First-principles data

Calculations on Y2SrCl8 [P4/mmm] with vdW-DF-C09 yield a Hill shear modulus of 17.64 GPa, an E_VRH of 46.58 GPa, a stiffness matrix element C11 of 113.0 GPa, a stiffness matrix element C12 of 22.08 GPa and a stiffness matrix element C13 of 16.82 GPa. With PET-OMAD-S (machine-learned potential), we obtain for VLiSe2 [R3m] a Hill shear modulus of 45.61 GPa, an E_VRH of 112.0 GPa, a stiffness matrix element C11 of 150.0 GPa, a stiffness matrix element C12 of 42.88 GPa, a stiffness matrix element C13 of 30.22 GPa and a stiffness matrix element C33 of 117.0 GPa. Calculations on InSr [P63/mmc] with HSE12s yield a Hill shear modulus of 13.42 GPa, an E_VRH of 33.23 GPa, a ΔE (vs. R-3m phase) of 36.17 meV/atom, a Hill-averaged Poisson ratio of 0.238, an aggregate compressional wave velocity V_P of 3.130 km/s and a transverse sound velocity v_t of the polycrystalline aggregate of 1.835 km/s. Calculations on CSe2 [Cmce] (at 0.5 GPa) with LDA (remark: doubtful: it relaxed to a cell whose proportions differ from the given one's by over 8%) yield a Hill shear modulus of 6.97 GPa, an E_VRH of 18.27 GPa and a Hill-averaged Poisson ratio of 0.310. With PET-OMat-S (machine-learned potential), we obtain for Ga2NiFe4 [R-3m] a Hill shear modulus of 64.07 GPa, an E_VRH of 167.8 GPa, a stiffness matrix element C11 of 272.5 GPa, a stiffness matrix element C12 of 103.4 GPa, a stiffness matrix element C13 of 73.41 GPa and a stiffness matrix element C33 of 278.9 GPa. Calculations on TaFeNi2 [I4/mmm] with EAM (force field) yield a Hill shear modulus of 74.47 GPa, an E_VRH of 199.9 GPa, a ΔE (vs. Amm2 phase) of 16.65 meV/atom, a Hill-averaged Poisson ratio of 0.342, an aggregate compressional wave velocity V_P of 5.022 km/s and a transverse sound velocity v_t of the polycrystalline aggregate of 2.462 km/s. With PET-OMAD-S (machine-learned potential), we obtain for ordered Ta0.5Nb0.5As [Cm] a Hill shear modulus of 58.74 GPa, an E_VRH of 156.6 GPa, a Hill-averaged Poisson ratio of 0.333, an aggregate compressional wave velocity V_P of 4.823 km/s, a transverse sound velocity v_t of the polycrystalline aggregate of 2.414 km/s and an elastic Debye temperature θ_D of 310.9 K. Calculations on Pt5IrWTa [Amm2] with PET-OMat-S (machine-learned potential) yield a Hill shear modulus of 103.7 GPa, an E_VRH of 275.8 GPa, a Hill-averaged Poisson ratio of 0.329, an aggregate compressional wave velocity V_P of 4.469 km/s, a transverse sound velocity v_t of the polycrystalline aggregate of 2.254 km/s and an elastic Debye temperature θ_D of 301.3 K. With MACE-MPA-0 (machine-learned potential), we obtain for NbMg2O3 [C2/m] a Hill shear modulus of 69.93 GPa, an E_VRH of 185.9 GPa, a maximum phonon frequency at Γ (simulation cell) of 641.6 cm^-1, a Hill-averaged Poisson ratio of 0.329, an aggregate compressional wave velocity V_P of 7.396 km/s and a transverse sound velocity v_t of the polycrystalline aggregate of 3.732 km/s. With LDA, we obtain for HgMg2SSe2 [Cmc21] a Hill shear modulus of 11.88 GPa, an E_VRH of 33.33 GPa, a Hill-averaged Poisson ratio of 0.403, an aggregate compressional wave velocity V_P of 3.871 km/s and a transverse sound velocity v_t of the polycrystalline aggregate of 1.563 km/s. With PET-OMat-S (machine-learned potential), we obtain for Al2W5C3 [R-3m] a Hill shear modulus of 94.23 GPa, an E_VRH of 246.8 GPa, a stiffness matrix element C11 of 330.4 GPa, a stiffness matrix element C12 of 118.5 GPa, a stiffness matrix element C13 of 186.6 GPa and a stiffness matrix element C33 of 308.3 GPa. Calculations on PbBaCl [R-3m] with SevenNet-0+D3(BJ) (machine-learned potential) yield a Hill shear modulus of 8.47 GPa, an E_VRH of 23.26 GPa, a stiffness matrix element C11 of 55.32 GPa, a stiffness matrix element C12 of 37.96 GPa, a stiffness matrix element C13 of 21.00 GPa and a stiffness matrix element C33 of 30.37 GPa.